Simulation summary

Crystal & System & Theory & Remark & log10 of the forward rate constant in s⁻¹ at 200 °C & log10 of the forward rate constant in s⁻¹ at 300 °C & log10 of the forward rate constant in s⁻¹ at 400 °C & log10 of the reverse rate coefficient in s⁻¹ per surface site at 300 °C, for unit coverages of the reacting species \\
\hline
reaction Ni(dmap)* → Ni* + dmap* on Ni(111) & dmap: 1-dimethylamino-2-propoxide & harmonic transition-state theory on r²SCAN+rVV10//rev-vdW-DF2 & the same calculation in rev-vdW-DF2 missed its lab check on barriers; close to its periodic image, so may depend on the cell's size; no saddle, as the path falls straight to the products & 5.5 & 6.6 & 7.3 & 9.0 \\